Calculated properties

Formula  Symmetry  Method  Result
La2Pd4InP3  P-4m2  DFT (r2SCAN)  plasma frequency 3.18 eV; rms Fermi velocity 5.09 ×10⁵ m/s; resistivity times mean free path 25.7 ×10⁻¹⁶ Ω m²; lowest plasma frequency 2.35 eV; highest plasma frequency 3.53 eV; resistivity times mean free path along best axis 20.6 ×10⁻¹⁶ Ω m²
Y₅P₄S  I4/m  DFT (r2SCAN)  plasma frequency 3.58 eV; rms Fermi velocity 7.91 ×10⁵ m/s; resistivity times mean free path 30.7 ×10⁻¹⁶ Ω m²; lowest plasma frequency 3.50 eV; highest plasma frequency 3.72 eV; resistivity times mean free path along best axis 28.4 ×10⁻¹⁶ Ω m²
YMg₅Ir  Cmcm  DFT (r2SCAN)  plasma frequency 3.90 eV; rms Fermi velocity 5.92 ×10⁵ m/s; resistivity times mean free path 20.7 ×10⁻¹⁶ Ω m²; lowest plasma frequency 3.02 eV; highest plasma frequency 5.17 eV; resistivity times mean free path along best axis 12.9 ×10⁻¹⁶ Ω m²
Pd₈AuAs₂  C2/m  DFT (r2SCAN)  plasma frequency 3.80 eV; rms Fermi velocity 4.61 ×10⁵ m/s; resistivity times mean free path 16.9 ×10⁻¹⁶ Ω m²; lowest plasma frequency 3.67 eV; highest plasma frequency 4.01 eV; resistivity times mean free path along best axis 15.0 ×10⁻¹⁶ Ω m²
B2 NiAl  Pm-3m  DFT (r2SCAN)  plasma frequency 7.31 eV; rms Fermi velocity 7.80 ×10⁵ m/s; resistivity times mean free path 7.29 ×10⁻¹⁶ Ω m²
LaSc3Ag4  P4/mmm  DFT (r2SCAN)  plasma frequency 3.95 eV; rms Fermi velocity 4.20 ×10⁵ m/s; resistivity times mean free path 14.0 ×10⁻¹⁶ Ω m²; lowest plasma frequency 3.53 eV; highest plasma frequency 4.15 eV; resistivity times mean free path along best axis 13.0 ×10⁻¹⁶ Ω m²
TaFeSi  Cmcm  DFT (r2SCAN)  plasma frequency 2.73 eV; rms Fermi velocity 2.89 ×10⁵ m/s; resistivity times mean free path 20.6 ×10⁻¹⁶ Ω m²; lowest plasma frequency 2.38 eV; highest plasma frequency 3.05 eV; resistivity times mean free path along best axis 16.1 ×10⁻¹⁶ Ω m²
MnFe₃  Imm2  DFT (r2SCAN)  plasma frequency 6.12 eV; rms Fermi velocity 5.46 ×10⁵ m/s; resistivity times mean free path 9.33 ×10⁻¹⁶ Ω m²; lowest plasma frequency 5.93 eV; highest plasma frequency 6.39 eV; resistivity times mean free path along best axis 8.19 ×10⁻¹⁶ Ω m²
Sc₄NiGa₁₂  Im-3m  DFT (r2SCAN)  plasma frequency 3.28 eV; rms Fermi velocity 5.21 ×10⁵ m/s; resistivity times mean free path 26.9 ×10⁻¹⁶ Ω m²
La₂Zn₄In₃Ga  P-4m2  DFT (r2SCAN)  plasma frequency 4.67 eV; rms Fermi velocity 7.83 ×10⁵ m/s; resistivity times mean free path 18.3 ×10⁻¹⁶ Ω m²; lowest plasma frequency 4.03 eV; highest plasma frequency 4.96 eV; resistivity times mean free path along best axis 16.7 ×10⁻¹⁶ Ω m²
ScMg₃Rh₃  Cmmm  DFT (r2SCAN)  plasma frequency 4.65 eV; rms Fermi velocity 6.55 ×10⁵ m/s; resistivity times mean free path 15.5 ×10⁻¹⁶ Ω m²; lowest plasma frequency 4.53 eV; highest plasma frequency 4.76 eV; resistivity times mean free path along best axis 15.0 ×10⁻¹⁶ Ω m²
Rb₂K₂F₅  Cmce  DFT (r2SCAN)  plasma frequency 0.38 eV; rms Fermi velocity 0.26 ×10⁵ m/s; resistivity times mean free path 93.8 ×10⁻¹⁶ Ω m²; lowest plasma frequency 0.25 eV; highest plasma frequency 0.48 eV; resistivity times mean free path along best axis 64.9 ×10⁻¹⁶ Ω m²